Simulation summary

crystal; symmetry; case; method; remark; result
CdI2-type SiS2; -; substitutional Se impurity at the S site, x_Se = 3.12%; HSE06+D3; -; "cell parameter a 3.263 Å; c 5.985 Å; average of the 3 shortest interatomic distances from the doping site 2.409 Å; per-atom volume change ΔV/V_0 0.666 %"
cubic Ba2ZrTiO6; Fm-3m; substitutional In impurity at the Ti site, site fraction 1/4; r2SCAN; -; "cell parameter a 8.261 Å; average of the 6 shortest interatomic distances from the doping site 2.117 Å; per-atom volume change ΔV/V_0 2.602 %"
tetragonal NbRu2Ni; P4/mmm; substitutional Ta impurity at the Nb site, site fraction 1/8; r2SCAN; -; "cell parameter a 3.836 Å; c 3.723 Å; average of the 12 shortest interatomic distances from the doping site 2.683 Å; per-atom volume change ΔV/V_0 0.002 %"
monoclinic WPt4; C2/m; substitutional Cu impurity at the Pt site, site fraction 1/24; r2SCAN; -; "cell parameter a 8.824 Å; length of lattice vector b 3.891 Å; c 6.248 Å; average of the 12 shortest interatomic distances from the doping site 2.749 Å; per-atom volume change ΔV/V_0 -0.610 %"
orthorhombic CsSrCO3F; Amm2; substitutional Lu impurity at the Sr site, site fraction 1/4; r2SCAN; -; "cell parameter a 5.056 Å; length of lattice vector b 5.290 Å; c 9.143 Å; average of the 8 shortest interatomic distances from the doping site 2.398 Å; per-atom volume change ΔV/V_0 -1.067 %"
TlPdF3; Pm-3m; In substituting for Tl, 1 in 8; r2SCAN; -; "cell parameter a 4.273 Å; average of the 12 shortest interatomic distances from the doping site 3.021 Å; per-atom volume change ΔV/V_0 -0.007 %"
cubic ZrN; -; substitutional C impurity at the N site, site fraction 1/16; r2SCAN; -; "cell parameter a 4.596 Å; average of the 6 shortest interatomic distances from the doping site 2.281 Å; per-atom volume change ΔV/V_0 0.513 %"
monoclinic LaCrOSe2; C2/m; substitutional Sn impurity at the Cr site (12-fold site), site fraction 1/6; PBEsol; -; "cell parameter a 11.81 Å; length of lattice vector b 3.879 Å; c 8.237 Å; average of the 2 shortest interatomic distances from the doping site 2.207 Å; per-atom volume change ΔV/V_0 2.690 %"
orthorhombic As2Se5; Fdd2; substitutional P impurity at the As site, site fraction 1/12; PBEsol; doubtful: the cells may differ in a second way, such as a distortion that only some of them made, so their differences needn't come from the stated change; "cell parameter a 11.78 Å; length of lattice vector b 28.35 Å; c 5.786 Å; per-atom volume change ΔV/V_0 -6.529 %"
Pt3Cu2; R-3m; -; r2SCAN; -; "cell parameter a 2.723 Å; c 32.64 Å"
HfTi2AlN; Cmcm; -; r2SCAN; -; "cell parameter a 3.125 Å; length of lattice vector b 10.78 Å; c 8.757 Å"
cubic BaCaZnIn; F-43m; -; r2SCAN; -; cell parameter a 7.983 Å